Within r2SCAN+U, K2NaPuCl6 (space group P21/c) is found to have a size of the spin moment per plutonium atom with spin-orbit interaction included of 4.54 Bohr magnetons and a net μ_spin (SOC) of 4.85 μB per formula unit.

Within r2SCAN, VNi14Sn (space group P4/mmm) is found to have a size of the spin moment per vanadium atom with spin-orbit interaction included of 0.90 Bohr magnetons and a net μ_spin (SOC) of 6.03 μB per formula unit.

orthorhombic UCoS3 (space group No. 62) was studied in r2SCAN, where its size of the spin moment per cobalt atom with spin-orbit interaction included equals 1.15 Bohr magnetons, its size of the spin moment per uranium atom with spin-orbit interaction included equals 1.70 Bohr magnetons and its net μ_spin (SOC) equals 2.89 μB per formula unit.

Ra2YWO6 (space group R-3m) was studied in r2SCAN+U, where its size of the spin moment per tungsten atom with spin-orbit interaction included equals 0.42 Bohr magnetons.

orthorhombic PuRbTeBr2 (space group No. 63) was studied in r2SCAN+rVV10, where its size of the spin moment per plutonium atom with spin-orbit interaction included equals 4.60 Bohr magnetons and its net μ_spin (SOC) equals 4.85 μB per formula unit.

Within r2SCAN+rVV10, Mn2PtTe6 (space group P-31m) is found to have a size of the spin moment per manganese atom with spin-orbit interaction included of 3.70 Bohr magnetons and a net μ_spin (SOC) of 6.50 μB per formula unit.

Within r2SCAN, tetragonal Ag2Pt5Ni (space group No. 139) is found to have a size of the spin moment per nickel atom with spin-orbit interaction included of 1.02 Bohr magnetons, a size of the spin moment per platinum atom with spin-orbit interaction included of 0.17 Bohr magnetons and a net μ_spin (SOC) of 1.76 μB per formula unit.

Within r2SCAN, Li2Ce2O2TeSe (space group P4mm) is found to have a size of the spin moment per cerium atom with spin-orbit interaction included of 0.92 Bohr magnetons and a net μ_spin (SOC) of 1.98 μB per formula unit.

Within r2SCAN, monoclinic Np2CrNa3N6 (space group No. 12) is found to have a size of the spin moment per chromium atom with spin-orbit interaction included of 2.43 Bohr magnetons, a size of the spin moment per neptunium atom with spin-orbit interaction included of 1.17 Bohr magnetons and a net μ_spin (SOC) of 4.87 μB per formula unit.

orthorhombic PaCo2CsO6 (space group No. 63) was studied in r2SCAN+U, where its size of the spin moment per cobalt atom with spin-orbit interaction included equals 2.76 Bohr magnetons and its size of the spin moment per oxygen atom with spin-orbit interaction included equals 0.23 Bohr magnetons.

Within r2SCAN+rVV10, hexagonal Pu3Br3Cl5 (space group No. 189) is found to have a size of the spin moment per plutonium atom with spin-orbit interaction included of 4.86 Bohr magnetons.

Within r2SCAN+rVV10, trigonal NpHgS2 (space group No. 164) is found to have a size of the spin moment per neptunium atom with spin-orbit interaction included of 2.78 Bohr magnetons and a net μ_spin (SOC) of 2.86 μB per formula unit.

monoclinic PuLi2K2O4 (space group No. 12) was studied in r2SCAN, where its size of the spin moment per plutonium atom with spin-orbit interaction included equals 3.36 Bohr magnetons.

Cs2CrPu3O12 (space group R-3m) was studied in r2SCAN, where its size of the spin moment per chromium atom with spin-orbit interaction included equals 2.16 Bohr magnetons and its net μ_spin (SOC) equals 7.73 μB per formula unit.

Within r2SCAN+rVV10, triclinic ReAg2RbBr8 (space group No. 2) is found to have a size of the spin moment per rhenium atom with spin-orbit interaction included of 1.78 Bohr magnetons.

NaBeCrTe3 (space group Cmcm) was studied in r2SCAN+rVV10, where its size of the spin moment per chromium atom with spin-orbit interaction included equals 3.27 Bohr magnetons and its net μ_spin (SOC) equals 3.06 μB per formula unit.

monoclinic NpCs2Br8 (space group No. 12) was studied in r2SCAN+rVV10, where its size of the spin moment per neptunium atom with spin-orbit interaction included equals 2.83 Bohr magnetons and its net μ_spin (SOC) equals 2.88 μB per formula unit.

Within r2SCAN+U, rhombohedral NiBa2TeO6 (space group No. 166) is found to have a size of the spin moment per nickel atom with spin-orbit interaction included of 1.68 Bohr magnetons.

monoclinic MoIrO6 (space group No. 14) was studied in r2SCAN, where its size of the spin moment per iridium atom with spin-orbit interaction included equals 0.50 Bohr magnetons.

Within r2SCAN+rVV10, NaReBr6 (space group C2/m) is found to have a size of the spin moment per rhenium atom with spin-orbit interaction included of 1.34 Bohr magnetons and a net μ_spin (SOC) of 1.95 μB per formula unit.

orthorhombic IrFeZr (space group No. 74) was studied in r2SCAN, where its size of the spin moment per iron atom with spin-orbit interaction included equals 2.79 Bohr magnetons.

Within r2SCAN, monoclinic PuUY2P4 (space group No. 10) is found to have a size of the spin moment per uranium atom with spin-orbit interaction included of 1.99 Bohr magnetons and a size of the spin moment per plutonium atom with spin-orbit interaction included of 4.46 Bohr magnetons.

monoclinic Pu3TlF10 (space group No. 12) was studied in r2SCAN, where its size of the spin moment per plutonium atom with spin-orbit interaction included equals 4.22 Bohr magnetons and its net μ_spin (SOC) equals 14.55 μB per formula unit.

tetragonal IrTlRb2O4 (space group No. 119) was studied in r2SCAN, where its size of the spin moment per iridium atom with spin-orbit interaction included equals 0.64 Bohr magnetons, its size of the spin moment per oxygen atom with spin-orbit interaction included equals 0.20 Bohr magnetons and its net μ_spin (SOC) equals 1.89 μB per formula unit.

monoclinic NpSc2Rb3Te6 (space group No. 12) was studied in r2SCAN+rVV10, where its size of the spin moment per neptunium atom with spin-orbit interaction included equals 3.68 Bohr magnetons.

Within r2SCAN+rVV10, C2H7CmO8S (space group P-1) is found to have a Cm-site μ_spin magnitude (incl. SO coupling) of 6.32 Bohr magnetons and a net μ_spin (SOC) of 6.84 μB per formula unit.

WCo2Ni (space group P4/mmm) was studied in r2SCAN, where its size of the spin moment per cobalt atom with spin-orbit interaction included equals 0.89 Bohr magnetons.

Within r2SCAN+U+rVV10, monoclinic SnCr2Cs3Cl9 (space group No. 5) is found to have a size of the spin moment per chromium atom with spin-orbit interaction included of 3.45 Bohr magnetons and a net μ_spin (SOC) of 8.00 μB per formula unit.

Within r2SCAN+U, NaUO2(CO3) (space group Pmn21) is found to have a size of the spin moment per uranium atom with spin-orbit interaction included of 0.69 Bohr magnetons.

Within r2SCAN, ScHfCo (space group C2/m) is found to have a size of the spin moment per cobalt atom with spin-orbit interaction included of 0.92 Bohr magnetons.

Within r2SCAN, tetragonal PtNi2MnN (space group No. 123) is found to have a size of the spin moment per manganese atom with spin-orbit interaction included of 3.21 Bohr magnetons and a net μ_spin (SOC) of 0.16 μB per formula unit.

Within r2SCAN, cubic Co4MoHf (space group No. 216) is found to have a size of the spin moment per molybdenum atom with spin-orbit interaction included of 1.05 Bohr magnetons, a size of the spin moment per cobalt atom with spin-orbit interaction included of 1.76 Bohr magnetons and a net μ_spin (SOC) of 7.46 μB per formula unit.